{"compound": "SrCo2Zn3", "space_group": "P6/mmm", "method": "DFT (r2SCAN)", "absorption cross section per unit volume of a small sphere in water from 400 to 700 nm [μm²/μm³]": 21, "absorption cross section per unit volume of a small sphere in water from 700 to 1350 nm [μm²/μm³]": 3.7}
{"compound": "Rb3DyBi2Te6", "space_group": "C2/m", "method": "hybrid DFT (HSE06)", "remark": "4f levels left out", "calculated energy band gap [eV]": 2.25}
{"compound": "La6RuRh2Ir", "space_group": "R3", "method": "DFT (r2SCAN)", "imaginary dielectric function ε2 (interband only) at 0.5 eV": 39, "imaginary dielectric function ε2 (interband only) at 0.75 eV": 31, "imaginary dielectric function ε2 (interband only) at 1 eV": 27, "imaginary dielectric function ε2 (interband only) at 1.25 eV": 25, "imaginary dielectric function ε2 (interband only) at 1.5 eV": 24, "imaginary dielectric function ε2 (interband only) at 2 eV": 19}
{"compound": "C4H10N4O2", "space_group": "C2/c", "method": "r²SCAN+rVV10 shifted to the HSE06 gap", "long-wavelength limit of the optical refractive index n∞": 1.64, "electronic part of the relative permittivity (εel)": 2.70, "RI at 589 nm": 1.67, "optical anisotropy Δn in the long-wavelength limit": 0.276, "birefringence at 589 nm": 0.303, "Vd": 36}
{"compound": "Zr3PdPt2InAl2", "space_group": "Amm2", "method": "DFT (r2SCAN)", "calculated fundamental gap including spin–orbit effects [eV]": 0.00}
{"compound": "Fe5RhIr2", "space_group": "I4/mmm", "method": "DFT (r2SCAN)", "magnitude of the spin contribution to the rhodium magnetic moment in the presence of SOC [Bohr magnetons]": 1.11, "magnitude of the spin contribution to the iridium magnetic moment in the presence of SOC [Bohr magnetons]": 0.89, "net spin magnetic moment including spin–orbit interaction [μB per formula unit]": 18.45}
{"compound": "La2NiRu", "space_group": "Amm2", "method": "DFT (r2SCAN)", "ρ × λ (worst axis) [×10⁻¹⁶ Ω m²]": 60.0}
{"compound": "Sr3ZnAl3Ge2", "space_group": "P-62m", "method": "DFT (r2SCAN)", "L* value": 81, "CIELAB a*": -1, "b* value": 0.00, "C* (CIELAB color)": 1}
{"compound": "KRh2As2", "space_group": "I4/mmm", "method": "DFT (r2SCAN)", "second-order elastic constant C11 [GPa]": 129, "second-order elastic constant C12 [GPa]": 57.0, "second-order elastic constant C13 [GPa]": 27.6, "second-order elastic constant C33 [GPa]": 53.1, "second-order elastic constant C44 [GPa]": 19.7, "second-order elastic constant C66 [GPa]": 78.8}
{"compound": "RhTeCl", "space_group": "C2/m", "method": "r²SCAN+rVV10", "average volume of rhodium atoms by Bader partitioning [Å3]": 16.8, "average volume of tellurium atoms by Bader partitioning [Å3]": 28.8, "average volume of chlorine atoms by Bader partitioning [Å3]": 24.3}
{"compound": "Sc2ZrAl6", "space_group": "P6/mmm", "method": "DFT (r2SCAN)", "bare conduction-electron plasma energy Ep [eV]": 4.31, "smallest eigenvalue of the unscreened plasma frequency tensor [eV]": 2.95, "lowest volume plasmon energy Ep [eV]": 15.71, "αs (opaque sample) [%]": 45, "VLT (10 nm film) [%]": 25, "hyperbolic bandwidth [eV]": 0.00}
{"compound": "Nb12PtSn3", "space_group": "Pmmm", "method": "DFT (r2SCAN)", "L* value": 82, "CIELAB a*": 0.00, "b* value": 4, "C* (CIELAB color)": 4}
{"compound": "MgRh2SnO6", "space_group": "R3", "method": "r²SCAN shifted to the HSE06 gap", "energy at which direct absorption first reaches 1 per micrometre [eV]": 3.13, "calculated blueshift of the absorption onset from the bandgap [eV]": 0.08, "energy at which direct absorption first reaches 10 per micrometre [eV]": 3.29, "direct-transition absorption coefficient α(589 nm) [per μm]": 0.00, "theoretical maximum power conversion efficiency of a 0.5 μm thick solar cell from direct absorption [%]": 3.3}
{"compound": "Pd15AgSn4", "space_group": "P4/mmm", "method": "DFT (r2SCAN)", "absorption cross section per unit volume of a small sphere in water from 400 to 700 nm [μm²/μm³]": 15, "absorption cross section per unit volume of a small sphere in water from 700 to 1350 nm [μm²/μm³]": 3.5}
{"compound": "ScW2", "space_group": "P63/mmc", "method": "DFT (r2SCAN)", "DOS at EF with SOC [per eV per atom]": 1.09, "cohesion energy calculated with SO coupling [eV per atom]": 6.29}
{"compound": "LaCrN3", "space_group": "C2/c", "method": "DFT (r2SCAN)", "average QTAIM charge of La [e]": 2.04, "average QTAIM charge of Cr [e]": 1.80, "average QTAIM charge of N [e]": -1.28}
{"compound": "Nb5Rh6Sn", "space_group": "Cmmm", "method": "DFT (r2SCAN)", "volume [A^3/atom]": 15.8}
{"compound": "KLa2OsO6", "space_group": "P21/c", "method": "DFT (r2SCAN)", "formation energy from the elements [eV per atom]": -2.57}
{"compound": "K3PuSb2Te6", "space_group": "C2/m", "method": "r²SCAN+rVV10", "formation energy from the elements [eV per atom]": -0.89}
{"compound": "TlMnPdCl6", "space_group": "P1", "method": "r²SCAN+U+rVV10", "magnetic moment on the manganese atom [Bohr magnetons]": 3.71}
{"compound": "MnGa4", "space_group": "Im-3m", "method": "DFT (r2SCAN)", "R at λ = 450 nm [%]": 59, "R at λ = 550 nm [%]": 55, "R at λ = 633 nm [%]": 45, "R at λ = 650 nm [%]": 44}
{"compound": "Fe2MnSi", "space_group": "Fm-3m", "method": "DFT (r2SCAN)", "second-order elastic constant C11 [GPa]": 339, "second-order elastic constant C12 [GPa]": 164, "second-order elastic constant C44 [GPa]": 188}
{"compound": "CaMn5P3", "space_group": "Cmcm", "method": "DFT (r2SCAN)", "average QTAIM charge of Ca [e]": 1.44, "average QTAIM charge of Mn [e]": 0.55, "average QTAIM charge of P [e]": -1.40}
{"compound": "Ga3Al11", "space_group": "Immm", "method": "DFT (r2SCAN)", "R at λ = 450 nm [%]": 88, "R at λ = 550 nm [%]": 86, "R at λ = 633 nm [%]": 85, "R at λ = 650 nm [%]": 84}